## Ta2NbMn (space group P4/mmm)
DFT (r2SCAN) results
unscreened plasma frequency: 6.36 eV
root-mean-square Fermi velocity: 6.23 ×10⁵ m/s
ρ·λ: 7.85 ×10⁻¹⁶ Ω m²
smallest principal plasma frequency: 5.11 eV
largest principal plasma frequency: 6.90 eV
ρ × λ (best axis): 6.81 ×10⁻¹⁶ Ω m²

## NiPtGa2 (space group C2/m)
DFT (r2SCAN) results
unscreened plasma frequency: 4.90 eV
root-mean-square Fermi velocity: 5.78 ×10⁵ m/s
ρ·λ: 13.3 ×10⁻¹⁶ Ω m²
smallest principal plasma frequency: 4.58 eV
largest principal plasma frequency: 5.36 eV
ρ × λ (best axis): 10.7 ×10⁻¹⁶ Ω m²

## Zr3BN (space group Cmcm)
DFT (r2SCAN) results
unscreened plasma frequency: 3.10 eV
root-mean-square Fermi velocity: 3.25 ×10⁵ m/s
ρ·λ: 18.3 ×10⁻¹⁶ Ω m²
smallest principal plasma frequency: 2.54 eV
largest principal plasma frequency: 3.54 eV
ρ × λ (best axis): 15.4 ×10⁻¹⁶ Ω m²

## Y8NTe4Se3 (space group R-3m)
r²SCAN+rVV10 results
unscreened plasma frequency: 2.22 eV
root-mean-square Fermi velocity: 3.47 ×10⁵ m/s
ρ·λ: 38.3 ×10⁻¹⁶ Ω m²
smallest principal plasma frequency: 1.35 eV
largest principal plasma frequency: 2.54 eV
ρ × λ (best axis): 29.5 ×10⁻¹⁶ Ω m²

## Ag5Ga (space group C2/m)
DFT (r2SCAN) results
unscreened plasma frequency: 7.58 eV
root-mean-square Fermi velocity: 11.9 ×10⁵ m/s
ρ·λ: 10.5 ×10⁻¹⁶ Ω m²
smallest principal plasma frequency: 7.43 eV
largest principal plasma frequency: 7.73 eV
ρ × λ (best axis): 9.89 ×10⁻¹⁶ Ω m²

## La2Ce3YN6 (space group C2/m)
DFT (r2SCAN) results
unscreened plasma frequency: 2.03 eV
root-mean-square Fermi velocity: 2.11 ×10⁵ m/s
ρ·λ: 29.9 ×10⁻¹⁶ Ω m²
smallest principal plasma frequency: 1.71 eV
largest principal plasma frequency: 2.20 eV
ρ × λ (best axis): 25.4 ×10⁻¹⁶ Ω m²

## NiAuF (space group Pmn21)
DFT (r2SCAN) results
unscreened plasma frequency: 2.49 eV
root-mean-square Fermi velocity: 3.51 ×10⁵ m/s
ρ·λ: 30.9 ×10⁻¹⁶ Ω m²
smallest principal plasma frequency: 0.78 eV
largest principal plasma frequency: 3.62 eV
ρ × λ (best axis): 13.8 ×10⁻¹⁶ Ω m²

## Hf2Ru5ZnB2 (space group P4/mbm)
DFT (r2SCAN) results
unscreened plasma frequency: 3.59 eV
root-mean-square Fermi velocity: 3.05 ×10⁵ m/s
ρ·λ: 12.9 ×10⁻¹⁶ Ω m²
smallest principal plasma frequency: 2.94 eV
largest principal plasma frequency: 4.62 eV
ρ × λ (best axis): 8.49 ×10⁻¹⁶ Ω m²

## Ca2PdIn6 (space group P-3m1)
DFT (r2SCAN) results
unscreened plasma frequency: 5.19 eV
root-mean-square Fermi velocity: 7.67 ×10⁵ m/s
ρ·λ: 14.5 ×10⁻¹⁶ Ω m²
smallest principal plasma frequency: 4.93 eV
largest principal plasma frequency: 5.31 eV
ρ × λ (best axis): 14.0 ×10⁻¹⁶ Ω m²

## CrTi2Se6 (space group C2/m)
r²SCAN+rVV10 results
unscreened plasma frequency: 2.40 eV
root-mean-square Fermi velocity: 4.61 ×10⁵ m/s
ρ·λ: 42.6 ×10⁻¹⁶ Ω m²
smallest principal plasma frequency: 1.28 eV
largest principal plasma frequency: 3.25 eV
ρ × λ (best axis): 23.8 ×10⁻¹⁶ Ω m²

## ScZn2Si (space group P4/mmm)
DFT (r2SCAN) results
unscreened plasma frequency: 5.98 eV
root-mean-square Fermi velocity: 9.23 ×10⁵ m/s
ρ·λ: 13.2 ×10⁻¹⁶ Ω m²
smallest principal plasma frequency: 5.23 eV
largest principal plasma frequency: 6.33 eV
ρ × λ (best axis): 12.1 ×10⁻¹⁶ Ω m²

## TaV2Ga (space group P4/mmm)
DFT (r2SCAN) results
unscreened plasma frequency: 2.87 eV
root-mean-square Fermi velocity: 3.13 ×10⁵ m/s
ρ·λ: 19.7 ×10⁻¹⁶ Ω m²
smallest principal plasma frequency: 1.81 eV
largest principal plasma frequency: 3.27 eV
ρ × λ (best axis): 15.2 ×10⁻¹⁶ Ω m²